{"compound": "polar Pca2₁ Hf0.5Zr0.5O2 containing Tb on 18.8% of cation sites together with compensating O-site vacancies on 4.69% of O sites", "system": "cell and ions relaxed to zero stress, single Hf13Zr13Tb6O61 SQS cell, single-domain state, 1 along the long axis, 3 along P measured from the fluorite phase", "method": "PBEsol", "remark": "not checked against measurements; the polar phase is strongly distorted; a more distorted form of the stress-free polar phase is lower", "elastic constant C44 [GPa]": 50, "elastic constant C55 [GPa]": 63, "elastic constant C66 [GPa]": 75}
{"compound": "wurtzite BeO", "space_group": "No. 186", "system": "diffusion of beryllium-site cadmium via beryllium vacancies, path: the lowest for long-range travel within one plane, charge -2", "method": "r2SCAN", "remark": "a rival form or path lies close; not checked against measurements", "migration barrier at a hydrostatic volume change of -1.5% [eV]": 2.133, "migration barrier at a hydrostatic volume change of +1.5% [eV]": 2.091, "migration barrier at -2% biaxial strain in the (001) plane [eV]": 2.023, "migration barrier at +2% biaxial strain in the (001) plane [eV]": 2.199, "migration barrier at -1% strain under uniaxial stress along [100] in the most favourable orientation [eV]": 2.033, "migration barrier at +1% strain under uniaxial stress along [100] in the most favourable orientation [eV]": 2.096}
{"compound": "otherwise clean Si0.75Ge0.25(001)-2×1", "system": "band of the Si-Cl stretch of Cl bonded to Si (one mode per cell) at the reacting site before the step Cl* + H* → HCl(g) (at the two atoms of one dimer (Si-Cl and Si-H)), A_cell = 2.4 nm²", "method": "PBEsol", "mean length of the stretching bonds [Å]": 2.085}
{"compound": "TiC", "space_group": "No. 225", "system": "osmium replacing titanium (Os_Ti)", "method": "r2SCAN", "remark": "not checked against measurements", "solution energy (against bulk Os and bulk Ti) [eV]": 3.33}
{"compound": "low quartz (SiO2)", "system": "iridium replacing silicon (Ir_Si), charge -2, spin 1/2, about C1 symmetry, nucleus: O with 1 Si at 1.58 Å and 1 Ir at 1.99 Å, 1.99 Å from the atom with the most spin", "method": "PBEsol on HSE06 geometries", "isotropic ¹⁷O hyperfine coupling a [MHz]": 3.56, "axial ¹⁷O hyperfine coupling b (A∥ = a + 2b) [MHz]": -14.5, "quadrupole coupling eQVzz/h of ¹⁷O [MHz]": 4.92, "net spin on the atom (in its Voronoi cell) [electrons]": 0.092}
{"compound": "cubic AlP", "system": "gadolinium replacing aluminum (Gd_Al), μi = μi(pure element) for every species", "method": "HSE06", "remark": "not converged with the cell's size; the guest's 4f shell is frozen; not checked against measurements", "formation energy with Fermi level at valence band top (charge +2) [eV]": -0.07}
{"compound": "near-interface H interstitial in the m-ZrO2(001)/a-SiO2 stack", "system": "depth of 0.1 Å in amorphous SiO2 from interface 1, 1 O neighbor(s) in charge state +1, 1 Si and 1 Zr neighbor(s) in charge state -1", "method": "HSE06", "remark": "one site in one model; the H stays a proton, with its electrons on the stack's own atoms; a charge may be bound only by the small cell", "net spin moment (charge state 0) [μB]": 1, "length of the H atom's shortest bond, to O (charge state 0) [Å]": 0.975, "intrinsic atomic orbital (IAO) charge of the H atom (charge state 0) [e]": 0.37, "largest Hirshfeld spin of one atom, on Zr (charge state 0) [μB]": 0.36}
{"compound": "ligand dissociation Rh(CH3C(O)CHC(CH2)O)(C2H4)2* → Rh(C2H4)2* + CH3C(O)CHC(CH2)O* on the (100) facet of Rh", "method": "harmonic transition-state theory on rev-vdW-DF2", "remark": "this method missed its lab check on barriers; the barrier may be too low, as DFT didn't follow the whole path; the saddle is mainly another motion than the bond's breaking", "log10 of the forward rate constant in s⁻¹ (200 °C)": 7.0, "log10 of the forward rate constant in s⁻¹ (300 °C)": 8.0, "log10 of the forward rate constant in s⁻¹ (400 °C)": 8.6, "log10 of the backward rate constant in s⁻¹ (300 °C, per site at unit coverages)": 3.0}
{"compound": "aqueous cleavage of the Si-C bond of Si(OH)2F-CH2SiH3 (a cluster model of SiC or SiCO) by HF with H3O⁺", "system": "associative mechanism, 3 additional explicit waters, preformed etchant complex at 1 mol/L", "method": "r2SCAN-D4/SMD//B3LYP-D4", "remark": "this method missed its lab check", "Gibbs energy barrier at 25 °C (largest rise from the reactants or any minimum reached first) [kJ/mol]": 138.0, "log10 of the Eyring rate per bond in s⁻¹ (25 °C, 1 mol/L of preassociated etchant)": -11.4}
{"compound": "H-covered AlN(0001)", "system": "neutral Sb atom on N's site, H on three top atoms in four, 1.00 nm² cell", "method": "RPBE//r2SCAN+rVV10", "remark": "r2SCAN+rVV10 missed its lab check; includes a rearrangement of the surface; other bonds change too", "segregation energy from the sixth atomic layer to the second atomic layer (negative if favourable) [eV]": -6.47}
{"compound": "surface reaction cyclo[CH(CH3)CH2CH2CH2CH2](ads) → cyclo[C(CH3)CH2CH2CH2CH2](ads) + H(ads) on HfN(100) with mixed Hf/N termination", "method": "harmonic transition-state theory on r2SCAN+rVV10//rev-vdW-DF2", "remark": "the same calculation in rev-vdW-DF2 missed its lab check on barriers", "log10 of the forward rate constant in s⁻¹ (200 °C)": -1.9, "log10 of the forward rate constant in s⁻¹ (300 °C)": 0.5, "log10 of the forward rate constant in s⁻¹ (400 °C)": 2.2, "log10 of the backward rate constant in s⁻¹ (300 °C, per site at unit coverages)": -4.4, "log10 of the reaction probability per collision from the gas (300 °C)": -9.9}
{"compound": "transition state of boron in-diffusion at the silicon-terminated ZrSi2(021) surface", "system": "axes c < a < b, 1.6 B atoms/nm², between its most stable site up to 2.58 Å deep and that 2.58 to 5.16 Å deep", "method": "rev-vdW-DF2", "remark": "the saddle leads to a state with a displaced host atom", "largest displacement of a host atom [Å]": 1.11, "strain energy of the host lattice [eV]": 1.81}
{"compound": "Si(100)-(2×1), with one NH2 and one H on each dimer, and every NH2 on the same side of the row", "system": "band of the antisymmetric N-H stretch of NH2 bonded to Si (3 modes per cell) at the reacting site before the step N-H* + SiMe3(NMe2) → N-SiMe3* + HNMe2, 1.2 nm² cell", "method": "PBEsol", "remark": "not checked against measurements", "infrared intensity (per cell, field normal to the surface) [km/mol]": 2.4}
{"compound": "amorphous In-Ga-O with In:Ga = 2:1", "system": "O atom (bonded to 3 In; 3.75 Å from the defect) at interstitial H (charge -1; as a hydroxyl; nearest metals Ga at 2.4 Å, In at 2.5 Å, In at 2.7 Å, In at 2.9 Å and In at 3.0 Å)", "method": "LAK on r2SCAN geometries", "remark": "such values missed their lab check; a learned potential made the glass; the structure isn't a minimum in HSE06; it may ionize in a larger cell; metals trap two of the electrons, and in HSE06 such forms are almost never as stable as charge +1", "quadrupole coupling C_Q of ¹⁷O [MHz]": 5.28}
{"compound": "NH2NH on F-precovered Ir(211) (12.8 F/nm²)", "system": "lateral cell area: 1.09 nm²", "method": "rev-vdW-DF2", "remark": "this method missed its lab check on clean surfaces", "formation energy (against NH3(g) and H2(g)) [eV]": -0.48, "change in adsorption energy from the clean surface (positive if weaker) [eV]": -0.54}
{"compound": "V2N", "space_group": "P-31m", "system": "Ga on N's site, the lowest of the inequivalent sites, rich limits set by the pure elements or spontaneous vacancies, ignoring other compounds", "method": "RPBE on r2SCAN geometries", "remark": "not checked against measurements", "solution energy (V-rich, Ga from bulk Ga) [eV]": 3.54, "solution energy (N-rich, Ga from bulk Ga) [eV]": 6.08}
{"compound": "3C-SiC", "system": "hydrogen–phosphorus defect pair (H_i–P_Si), 3C polytype, charge +1, spin 1/2, about C3v symmetry, nucleus: C with 4 Si at 1.86 to 1.89 Å, 4.37 Å from the atom with the most spin, mean of 3 alike", "method": "r2SCAN on HSE06 geometries", "remark": "this charge is never the stable one", "net spin on the atom (in its Voronoi cell) [electrons]": 0.018}
{"compound": "(100)-oriented germanium (2x1 reconstruction, each dimer atom passivated by one hydrogen atom)", "system": "ordered monolayer of the alkene C14H12 (Ge-H* + R-CH=CH2 → Ge-CH2CH2R*, R = biphenyl-4-yl), 3.13 × 10¹⁴ molecules/cm², 2 per cell", "method": "BEEF-vdW on rev-vdW-DF2 geometries", "remark": "this kind of calculation missed its lab check; such changes were mostly too negative", "change in work function on coating (the step in the vacuum level, with no band bending) [eV]": -0.56}
{"compound": "extra hydrogen atom in an interstitial position near the (001) Si/SiO2 boundary (atomistic model 2)", "system": "d = 1.3 Å into Si, interface 1, q = +1: bonded to 2 Si, q = -1: bonded to 1 Si, EF at VBM of Si, referenced to H2 molecules", "method": "HISS", "remark": "one site in one model; not checked against measurements", "formation energy (charge +1) [eV]": 0.07, "formation energy (charge 0) [eV]": 0.75, "formation energy (charge -1) [eV]": 1.98}
{"compound": "O_i in amorphous Ga2O3", "system": "at a site where it relaxes in charge state 0 to a peroxide ion, with O–Ga bonds of 1.97 and 1.98 Å on one O and 1.94 and 1.95 Å on the other", "method": "HSE06", "remark": "a learned potential made the glass; not checked against measurements, and a related check on crystals missed; a single hole may be bound too weakly; one site in one model; includes a lasting rearrangement of the glass", "transition level below conduction band (-1/-2) [eV]": 2.03, "transition level above valence band (-1/-2) [eV]": 1.54}
{"compound": "elementary step chd* → cyclo[CH2CHCHCHCHCH]* + H* on Mo(110) with coadsorbed O at 10.7 per nm²", "system": "1.12 nm² cell, chd: 1,3-cyclohexadiene", "method": "harmonic transition-state theory on r2SCAN+rVV10//rev-vdW-DF2", "remark": "the same calculation in rev-vdW-DF2 missed its lab check on clean surfaces' barriers; the layer has a lower arrangement that the search missed; the layer rearranges into a higher form than its reference, and a lower one may exist; any barrier to entering the layer is left out; may be too fast, as any rise to the separated fragments isn't counted", "log10 of the reaction probability per collision from the gas (300 °C, if the layer doesn't block it)": 0.0}
{"compound": "F on 1L 1T-ZrS2 (one adsorbed atom)", "method": "PBEsol", "remark": "the same calculation in r2SCAN+rVV10 missed its lab check on barriers", "hopping diffusion barrier in the easiest direction [eV]": 0.698}
{"compound": "vacant N site near the boundary between Al2O3 and Al0.25Ga0.75N(0001)", "system": "0.9 Å inside Al0.25Ga0.75N from its N-polar (000-1) interface with Al2O3 (interface 2), bonded to 1 Al and 3 Ga", "method": "r2SCAN", "remark": "one site in one model; shallow levels aren't counted; the defect moves or rebonds away from this site; includes a wider rearrangement of the stack", "stable charge with the Fermi level at the VBM of Al0.25Ga0.75N [e]": 3, "stable charge with the Fermi level at the CBM of Al0.25Ga0.75N [e]": 1}
{"compound": "interstitial F at the coincidence interface of Si-terminated CoSi2(111) with N-terminated WC-type TaN(0001)", "system": "one solute atom per 0.86 nm², matched at 7:12 surface cells, rotated by 10.9°, TaN strained by -2.2% and -2.2%", "method": "r2SCAN", "remark": "not checked against measurements; an idealized interface, with no sites tried inside the TaN; a lower structure may exist; the clean interface may be only metastable; the fracture surfaces are metastable; the conductor would break within itself first", "free-surface segregation energy from its most stable form, which pushes one Co off its site into an interstice, in bulk CoSi2 (negative if bound) (solute on the TaN fracture surface) [eV]": -4.76}